Calculated properties

amorphous InGaZnO4 of low density (5.53 g/cm³), O atom (bonded to 1 In and 2 Zn; 3.01 Å from the defect) at two interstitial H from a split H2 (charge 0; as one H on metal and a hydroxyl; the metals nearest to either H are Zn at 1.6 Å, Ga at 2.4 Å, Zn at 2.5 Å, Ga at 2.6 Å and Zn at 2.7 Å) by r²SCAN (remark: such values missed their lab check; a learned potential made the glass) -> ¹⁷O quadrupole coupling C_Q (eQV_zz/h) 4.92 MHz, quadrupolar asymmetry 0.53
gas-phase dissociative electron attachment e⁻ + AlCl2(OSiMe3) → AlCl(OSiMe3) + Cl⁻ by CCSD(T)//ωB97X-D3(BJ) (remark: not checked against measurements) -> thermochemical threshold at 0 K 1.53 eV
Ga2O3 (amorphous), O atom (bonded to 3 Ga; 3.66 Å from the defect) at interstitial H (charge -1; as a hydroxyl; nearest metals Ga at 2.5 Å, Ga at 2.5 Å, Ga at 2.7 Å, Ga at 3.2 Å and Ga at 3.2 Å) by LAK on r²SCAN geometries (remark: such values missed their lab check; a learned potential made the glass; metals trap two of the electrons) -> ¹⁷O quadrupole coupling C_Q (eQV_zz/h) 3.64 MHz
polar orthorhombic (Pca21) Hf0.5Zr0.5O2 with Y on 3.12% of the cation sites and F on 1.56% of the anion sites, stress-free, one quasi-random Zr16Hf15YO63F cell, single domain, axis 1 the long one and 3 along the polarization as counted from fluorite by r²SCAN+rVV10 (remark: not checked against measurements) -> piezoelectric stress coefficient e33 -1.50 C/m2, piezoelectric stress coefficient e31 -1.57 C/m2, piezoelectric stress coefficient e32 -1.63 C/m2, piezoelectric stress coefficient e15 -0.24 C/m2, piezoelectric stress coefficient e24 0.67 C/m2
disilicon dinitride oxide (Cmc21, no. 36), N–B defect pair (N_O–B_Si), most favourable atomic arrangement for each defect charge by DD-r²SCAN (remark: the supercell may bias an open shell's anisotropy; not checked against measurements) -> gradient of formation energy against tensile biaxial strain, (001) plane, charge +1, p-type limit (EF at VBM) 8 meV/%, strain derivative of the defect formation energy under uniaxial tension along [100], charge state +1, Fermi level at the VBM 22 meV/%
tantalum heminitride (P-31m, no. 162), interstitial Mo diffusion by r²SCAN (remark: not checked against measurements) -> in-plane migration barrier, (001) plane 2.03 eV, 3D migration barrier 2.13 eV
amorphous indium gallium zinc oxide with an atomic ratio of In:Ga:Zn = 5:1:6, O atom (bonded to 1 In, 1 Ga and 2 Zn; 2.89 Å from the defect) at an O vacancy holding one H (charge -1; as H on metal; the missing O was bonded to 1 In, 1 Ga and 2 Zn; nearest metals Ga at 1.5 Å, Zn at 1.9 Å, In at 2.0 Å, Zn at 2.7 Å and Zn at 2.8 Å) by LAK on r²SCAN geometries (remark: such values missed their lab check; a learned potential made the glass; it may ionize in a larger cell; metals trap two of the electrons, and in HSE06 such forms are almost never as stable as charge +1) -> ¹⁷O quadrupole coupling C_Q (eQV_zz/h) 4.04 MHz
MnCl2(10-14) slab, reaction Mn* + Cl* + HBr(g) → MnBr* + HCl(g) at a top Mn atom (originally bonded to 5 Cl), cell area 1.58 nm² by rev-vdW-DF2//r²SCAN+rVV10 (remark: not checked against measurements) -> reaction energy of ligand uptake -0.10 eV
In_P near the Al2O3/In-terminated InP(001) interface, 7.8 Å into the InP from interface 2, the lower cation-terminated (001) face of InP against Al2O3, at a site bonded to 4 In by HISS (remark: one site in one model; the same calculation in HSE06 missed its lab check) -> (+2/+1) charge transition level above the VBM of InP 0.41 eV, (+1/0) charge transition level above the VBM of InP 0.73 eV, (0/-1) charge transition level above the VBM of InP 1.11 eV, (-1/-2) charge transition level above the VBM of InP 1.56 eV
conversion of HOCl and GeH3(GeH3) to HCl and GeH3(OGeH3) in an aqueous medium, 1 mol dm⁻³ in pure water, undissociated forms, no explicit solvent by ωB97M-V/C-PCM//B3LYP-D4 (remark: checked against only a few measurements) -> ΔrG(25 °C) -259.0 kJ/mol
polar orthorhombic zirconium(IV) oxide, Fe interstitial (Fe_i) by DD-RSH-CAM (remark: a lower state may be missing; a further charge may be stable; this method missed its lab check) -> minimum stable charge q_min -2 e
a-SiO2 (4.1 OH/nm²), band of the antisymmetric deformation of CH3 bonded to C (mixed with the antisymmetric deformation of CH3 bonded to N; scissor of CH2 bonded to C and N; 5 modes per cell) at the reacting site before the step (O)2Hf(NEtMe)2* + H2O → (O)2Hf(NEtMe)(OH)* + HNEtMe (earlier: Hf(NEtMe)4 binds at O-H and loses NEtMe as HNEtMe, then the grafted group loses NEtMe as HNEtMe to another O-H), simulation cell of 1.5 nm² by PBEsol (remark: not checked against measurements; one small patch, and a learned potential made the glass; rough, from few k-points) -> in-plane IR intensity per cell (x + y) 46 km/mol
aluminium arsenide (F-43m, no. 216), substitutional Cu on the Al site at the As-core 30° Shockley partial, Burgers vector 1/6⟨112⟩, line along ⟨110⟩, glide plane (111), core structure: glide set, with its core atoms paired along the line, one defect per 16.1 Å of line by HSE06 on r²SCAN geometries (remark: the same calculation in r2SCAN missed its lab check in Si; includes the potential of a charged line, which depends on the cell) -> binding energy to the dislocation in charge state -1 (positive = attractive) 0.94 eV, binding energy to the dislocation in charge state -2 (positive = attractive) 0.77 eV
wurtzite AlN co-doped with Be (16.7% of cation sites) and Ti (16.7% of cation sites), stress-free, single Al32Be8Ti8N48 special quasirandom structure, lowest-barrier path found without constraints for polarization reversal in 48 formula units by r²SCAN (remark: not checked against measurements) -> ferroelectric switching barrier 58.0 meV per formula unit
the reaction CH3CH2OH* → CH2CH2OH* + H* on Ru(0001) precovered with 1.9 (MeCp) per nm², 1.59 nm² cell by harmonic transition-state theory on RPBE//rev-vdW-DF2 (remark: any barrier to entering the layer is left out) -> log10(reaction probability per collision from the gas) at 300 °C, site blocking by the layer ignored -15.8
Rh-on-Rh(111) thermal ALD (Rh(C5H4Et)(cod) → CH3CH2OH), doses: 10 Pa for 2 s then 100 Pa for 10 s, with 5 s purges, cod: 1,5-cyclooctadiene by a mean-field microkinetic model on RPBE//rev-vdW-DF2 (worse than guessing on published processes) (remark: this model missed its lab check; the model has no sink for the precursor's carbon, so any that stays limits growth; no growth of Rh, with solid C favoured; that may be false, as this functional puts deposition too far uphill) -> net number of Rh atoms deposited per unit area per cycle at 400 °C 0.00 atoms/nm²